Computed values

crystal, space group, method, mean atomic volume [A^3/atom]
monoclinic AlVSe4, "P2/m, monoclinic", PBE+D3(BJ), 20.2